DFT results

The neutral carbon vacancy (next to 3 Si and 1 Sn) in tetragonal ordered Sn0.2Si0.8C in I-4 (supercell size: 30 atoms, reference: pure elements) was studied in PBEsol, where its formation energy equals 3.24 eV.
A neutral silicon self-interstitial in cubic silicon diarsenide (supercell size: 24 atoms, chemical potential limit: As-rich) was studied in PET-OMat-S (machine-learned potential), where its formation energy equals 1.60 eV.
The neutral zinc vacancy (next to 1 S and 3 Se) in trigonal ordered ZnS0.5Se0.5 in P3m1 (supercell size: 36 atoms, reference: pure elements) was studied in PW91 (remark: doubtful: it includes the strain energy of another functional's geometry), where its formation energy equals 3.09 eV.
Within PET-OMat-S (machine-learned potential), neutral indium on the aluminum site (6-fold site) in triclinic indium aluminum oxide InAlO3 in P1 (supercell size: 30 atoms, reference: pure elements) is found to have a formation energy of 3.46 eV.
Within revPBE, a neutral Cu vacancy in IrCu4Al5 in P4/m (30-atom cell, from the pure elements) (remark: doubtful: it includes the strain energy of another functional's geometry) is found to have a formation energy of 0.10 eV.
Within PBEsol, a neutral O vacancy (next to 3 Ga and 1 Sc) in Sc2InGaO6 in P-3m1 (30-atom cell, from the pure elements) is found to have a formation energy of 3.85 eV.
Within PBEsol, neutral indium on the tellurium site in indium(II) telluride-II (supercell size: 32 atoms, chemical potential limit: In-rich) is found to have a formation energy of 0.14 eV.
The neutral nitrogen vacancy (site 2 of 6) in orthorhombic scandium indium aluminum nitride Sc2InAl3N6 in Amm2 (supercell size: 24 atoms, reference: pure elements) was studied in revPBE (remark: doubtful: it includes the strain energy of another functional's geometry), where its formation energy equals 1.99 eV.
A neutral Se interstitial in Mg2Cd3Hg3Se8 in P222 (32-atom cell, from the pure elements) was studied in r2SCAN (remark: doubtful: it includes the strain energy of another functional's geometry), where its formation energy equals 1.12 eV.
The neutral antimony vacancy in zinc-blende gallium(III) antimonide in F-43m (supercell size: 32 atoms, chemical potential limit: Ga-rich) was studied in LDA (remark: doubtful: it includes the strain energy of another functional's geometry), where its formation energy equals 2.87 eV.
The neutral molybdenum vacancy (next to 2 Mo, 1 Se and 5 Te) in a sheet of Mo3WSe2Te6 (supercell size: 24 atoms, reference: pure elements) was studied in r2SCAN (remark: doubtful: it includes the strain energy of another functional's geometry), where its formation energy equals 2.62 eV.
A neutral Pb vacancy in PbCdSSe in R3m (28-atom cell, from the pure elements) was studied in r2SCAN+rVV10, where its formation energy equals 2.72 eV.
Neutral sulfur on the antimony site in cubic CoSbS (cobalt sulfoantimonide) in P2_13 (supercell size: 24 atoms, reference: pure elements) was studied in PET-OMat-S (machine-learned potential), where its formation energy equals 0.41 eV.
A neutral N vacancy (site 3 of 4) in TaNb5C2N4 in P1 (24-atom cell, from the pure elements) was studied in SCAN (remark: doubtful: it includes the strain energy of another functional's geometry), where its formation energy equals 2.67 eV.
Neutral silicon on the carbon site (site 1 of 3) in moissanite-6H (carborundum) (supercell size: 48 atoms, chemical potential limit: C-rich) was studied in revPBE (remark: doubtful: it includes the strain energy of another functional's geometry), where its formation energy equals 5.69 eV.
The neutral silicon vacancy (site 1 of 5) in hexagonal Si5C in P-6m2 (supercell size: 36 atoms, chemical potential limit: Si-rich) was studied in PBEsol, where its formation energy equals 1.58 eV.